First-principles data

| compound | space group | case | functional | remark | 295 K resistivity of a 5 nm-thick film [μΩ-cm] | 295 K resistivity of a 10 nm-thick film [μΩ-cm] | 295 K resistivity of a 20 nm-thick film [μΩ-cm] | 295 K resistivity of a 50 nm-thick film [μΩ-cm] |
|---|---|---|---|---|---|---|---|---|
| SrNi3Ge2 | P63/mmc | averaged over orientations, single crystal with fully diffuse surfaces | RPBE + a Boltzmann size-effect model | not checked against measurements; its bulk resistivity comes from a calculation that missed its lab check | 120 | 93.3 | 78.7 | 70.2 |